Simulation summary

TiSiRu2 [P4/mmm] / PET-OMAD-S (machine-learned potential) / V/N 13.1 Å³/atom